Task: estimate the r2SCAN result for interstitial Cl in amorphous In-Zn oxide (In:Zn = 1:2) (charge -1, as a chloride ion, with Cl bonded to Zn at 2.26 Å, Zn at 2.63 Å, Zn at 2.83 Å, In at 2.87 Å) (remark: a learned potential made the glass).
Answer: highest harmonic LVM wavenumber of the defect in a rigid host 253 cm-1 and atoms-in-molecules (AIM) charge on that chlorine atom -0.67 e

Q: What does r2SCAN give for one absorbed water molecule (undissociated or split into a hydroxyl pair) in an amorphous oxide with cation ratio In:Ga:Zn = 10:1:1 (charge 0, as two hydroxyls, with O bonded to In at 2.12 Å, In at 2.14 Å, and O bonded to In at 2.12 Å, In at 2.18 Å) (remark: a learned potential made the glass)?
A: The highest harmonic LVM wavenumber of the defect in a rigid host is 3504 cm-1 and the average partial charge of that oxygen from Bader analysis is -1.27 e.

Task: estimate the r2SCAN result for fluorine substituting for oxygen in amorphous indium zinc oxide with In:Zn = 1:1 (charge +1, as a fluoride ion, with F bonded to In at 2.17 Å, In at 2.27 Å, In at 2.31 Å, In at 2.34 Å) (remark: a learned potential made the glass).
Answer: highest harmonic LVM wavenumber of the defect in a rigid host 372 cm-1 and atoms-in-molecules (AIM) charge on that fluorine atom -0.80 e

Task: estimate the r2SCAN result for fluorine substituting for oxygen in amorphous gallium zinc oxide with Ga:Zn = 1:5 (charge +1, as a fluoride ion, with F bonded to Ga at 1.92 Å, Zn at 2.32 Å, Zn at 2.34 Å, Zn at 2.42 Å) (remark: a learned potential made the glass).
Answer: highest harmonic LVM wavenumber of the defect in a rigid host 387 cm-1 and atoms-in-molecules (AIM) charge on that fluorine atom -0.81 e

Task: estimate the r2SCAN result for the O-site N dopant in amorphous InGaZnO (In/Ga/Zn = 3/1/2) (charge -1, as a nitride ion, with N bonded to In at 2.05 Å, In at 2.12 Å, In at 2.14 Å) (remark: a learned potential made the glass; in a larger cell the conduction band may take its electrons).
Answer: highest harmonic LVM wavenumber of the defect in a rigid host 712 cm-1 and atoms-in-molecules (AIM) charge on that nitrogen atom -1.50 e

Task: estimate the r2SCAN result for one added water molecule (whole or as two hydroxyls) in amorphous In-Zn oxide (In:Zn = 2:1) (charge 0, as two hydroxyls, with O bonded to In at 2.19 Å, In at 2.22 Å, In at 2.29 Å, and O bonded to In at 2.14 Å, In at 2.22 Å, In at 2.50 Å) (remark: a learned potential made the glass).
Answer: highest harmonic LVM wavenumber of the defect in a rigid host 3592 cm-1 and average partial charge of that oxygen from Bader analysis -1.29 e

Task: estimate the r2SCAN result for a substitutional fluorine impurity (F_O) in amorphous InGaZnO₄ (charge -1, as a fluoride ion, with two electrons trapped near it, with F bonded to In at 2.13 Å, In at 2.23 Å, In at 2.45 Å) (remark: a learned potential made the glass; in a larger cell the conduction band may take its electrons).
Answer: highest harmonic LVM wavenumber of the defect in a rigid host 390 cm-1 and atoms-in-molecules (AIM) charge on that fluorine atom -0.81 e

Q: What does r2SCAN give for one added water molecule (whole or as two hydroxyls) in amorphous In2O3 (charge 0, as two hydroxyls, with O bonded to In at 2.18 Å, In at 2.22 Å, In at 2.27 Å, and O bonded to In at 2.19 Å, In at 2.20 Å, In at 2.35 Å) (remark: a learned potential made the glass)?
A: The highest harmonic LVM wavenumber of the defect in a rigid host is 3701 cm-1 and the average partial charge of that oxygen from Bader analysis is -1.25 e.

Q: What does r2SCAN give for N on O's site in amorphous In-Ga-Zn oxide (In:Ga:Zn = 5:1:6) (charge -1, as a nitride ion, with N bonded to Zn at 1.90 Å, Ga at 1.90 Å, Zn at 2.13 Å, In at 2.25 Å) (remark: a learned potential made the glass)?
A: The highest harmonic LVM wavenumber of the defect in a rigid host is 647 cm-1 and the atoms-in-molecules (AIM) charge on that nitrogen atom is -1.52 e.

Task: estimate the r2SCAN result for Cl interstitial in an amorphous Ga-Zn mixed oxide (Ga:Zn = 1:1 by moles of metal) (charge -1, as a chloride ion, with Cl bonded to Zn at 2.34 Å, Ga at 2.58 Å, Zn at 2.79 Å) (remark: a learned potential made the glass).
Answer: highest harmonic LVM wavenumber of the defect in a rigid host 253 cm-1 and atoms-in-molecules (AIM) charge on that chlorine atom -0.68 e

Task: estimate the r2SCAN result for the O-site N dopant in amorphous InGaZnO (In/Ga/Zn = 3/2/1) (charge -1, as a nitride ion, with N bonded to Ga at 1.85 Å, Zn at 1.96 Å, Zn at 1.97 Å, In at 2.06 Å) (remark: a learned potential made the glass).
Answer: highest harmonic LVM wavenumber of the defect in a rigid host 748 cm-1 and atoms-in-molecules (AIM) charge on that nitrogen atom -1.54 e

Task: estimate the r2SCAN result for F on O's site in amorphous In-Zn oxide (In:Zn = 5:1) (charge -1, as a fluoride ion, with two electrons trapped near it, with F bonded to Zn at 2.03 Å, Zn at 2.08 Å, In at 2.15 Å) (remark: a learned potential made the glass; in a larger cell the conduction band may take its electrons).
Answer: highest harmonic LVM wavenumber of the defect in a rigid host 367 cm-1 and atoms-in-molecules (AIM) charge on that fluorine atom -0.79 e

Q: What does r2SCAN give for F on O's site in amorphous Ga2O3 (charge +1, as a fluoride ion, with F bonded to Ga at 1.94 Å, Ga at 2.10 Å) (remark: a learned potential made the glass)?
A: The highest harmonic LVM wavenumber of the defect in a rigid host is 387 cm-1 and the atoms-in-molecules (AIM) charge on that fluorine atom is -0.80 e.

Task: estimate the r2SCAN result for O interstitial in an amorphous In-Ga mixed oxide (In:Ga = 1:1 by moles of metal) (charge -2, as an oxide ion, with O bonded to Ga at 1.82 Å, Ga at 1.90 Å, In at 2.23 Å) (remark: a learned potential made the glass).
Answer: highest harmonic LVM wavenumber of the defect in a rigid host 667 cm-1 and atoms-in-molecules (AIM) charge on that oxygen atom -1.30 e

Q: What does r2SCAN give for the O-site F dopant in amorphous InGaZnO (In/Ga/Zn = 2/3/1) (charge -1, as a fluoride ion, with two electrons trapped near it, with F bonded to Ga at 2.02 Å, In at 2.05 Å) (remark: a learned potential made the glass; the ion has left its site, so it's more like an interstitial near a neutral vacancy)?
A: The highest harmonic LVM wavenumber of the defect in a rigid host is 485 cm-1 and the atoms-in-molecules (AIM) charge on that fluorine atom is -0.79 e.

Task: estimate the r2SCAN result for the O-site F dopant in amorphous InGaZnO (In/Ga/Zn = 2/2/1) (+1 charge state, F as fluoride coordinated to three In atoms at 2.19, 2.30 and 2.32 Å) (remark: a learned potential made the glass).
Answer: highest harmonic LVM wavenumber of the defect in a rigid host 366 cm-1 and atoms-in-molecules (AIM) charge on that fluorine atom -0.81 e

Q: What does r2SCAN give for chlorine substituting for oxygen in amorphous gallium zinc oxide with Ga:Zn = 5:1 (charge +1, as a chloride ion, with Cl bonded to Ga at 2.34 Å, Ga at 2.36 Å, Ga at 2.50 Å) (remark: a learned potential made the glass)?
A: The highest harmonic LVM wavenumber of the defect in a rigid host is 332 cm-1 and the atoms-in-molecules (AIM) charge on that chlorine atom is -0.65 e.

Q: What does r2SCAN give for fluorine substituting for oxygen in amorphous indium gallium oxide with In:Ga = 1:2 (Q = +1, fluoride ion, CN = 2, F–Ga/F–In distances 1.90/2.23 Å) (remark: a learned potential made the glass)?
A: The highest harmonic LVM wavenumber of the defect in a rigid host is 440 cm-1 and the atoms-in-molecules (AIM) charge on that fluorine atom is -0.80 e.

Task: estimate the r2SCAN result for fluorine substituting for oxygen in amorphous indium zinc oxide with In:Zn = 1:3 (charge +1, as a fluoride ion, with F bonded to Zn at 2.06 Å, In at 2.09 Å, Zn at 2.13 Å) (remark: a learned potential made the glass).
Answer: highest harmonic LVM wavenumber of the defect in a rigid host 419 cm-1 and atoms-in-molecules (AIM) charge on that fluorine atom -0.79 e

Task: estimate the r2SCAN result for one added water molecule (whole or as two hydroxyls) in amorphous In-Ga oxide (In:Ga = 1:5) (charge 0, as two hydroxyls, with O bonded to Ga at 1.96 Å, Ga at 2.25 Å, In at 2.31 Å, and O bonded to Ga at 1.91 Å, Ga at 1.96 Å) (remark: a learned potential made the glass).
Answer: highest harmonic LVM wavenumber of the defect in a rigid host 3663 cm-1 and average partial charge of that oxygen from Bader analysis -1.29 e

Q: What does r2SCAN give for F on O's site in amorphous Ga-Zn oxide (Ga:Zn = 1:2) (charge +1, as a fluoride ion, with F bonded to Zn at 1.97 Å, Zn at 2.10 Å, Zn at 2.13 Å) (remark: a learned potential made the glass)?
A: The highest harmonic LVM wavenumber of the defect in a rigid host is 417 cm-1 and the atoms-in-molecules (AIM) charge on that fluorine atom is -0.80 e.

Task: estimate the r2SCAN result for the O-site N dopant in amorphous InGaZnO (In/Ga/Zn = 4/1/1) (charge -1, as a nitride ion, with N bonded to Ga at 1.86 Å, In at 2.06 Å, In at 2.08 Å) (remark: a learned potential made the glass).
Answer: highest harmonic LVM wavenumber of the defect in a rigid host 689 cm-1 and atoms-in-molecules (AIM) charge on that nitrogen atom -1.54 e

Task: estimate the r2SCAN result for F on O's site in amorphous In-Ga-Zn oxide (In:Ga:Zn = 1:3:2) (charge -1, as a fluoride ion, with two electrons trapped near it, with F bonded to Ga at 1.90 Å, Ga at 2.16 Å, Ga at 2.17 Å) (remark: a learned potential made the glass; in a larger cell the conduction band may take its electrons).
Answer: highest harmonic LVM wavenumber of the defect in a rigid host 441 cm-1 and atoms-in-molecules (AIM) charge on that fluorine atom -0.80 e

Task: estimate the r2SCAN result for chlorine substituting for oxygen in amorphous gallium zinc oxide with Ga:Zn = 2:1 (charge +1, as a chloride ion, with Cl bonded to Ga at 2.25 Å, Ga at 2.46 Å) (remark: a learned potential made the glass).
Answer: highest harmonic LVM wavenumber of the defect in a rigid host 291 cm-1 and atoms-in-molecules (AIM) charge on that chlorine atom -0.62 e